{"compound": "amorphous InGaZnO₄ quenched at 270 K/ps", "system": "O atom (bonded to 2 In, 1 Ga and 1 Zn; 3.45 Å from the defect) at an O vacancy (charge 0; the missing O was bonded to 2 In, 1 Ga and 1 Zn; nearest metals Ga at 1.6 Å, In at 1.9 Å, Zn at 2.0 Å, In at 2.3 Å and In at 3.6 Å)", "method": "DFT (r2SCAN)", "remark": "such values missed their lab check; a learned potential made the glass", "quadrupole coupling C_Q of ¹⁷O [MHz]": -0.83, "field-gradient asymmetry η": 0.55}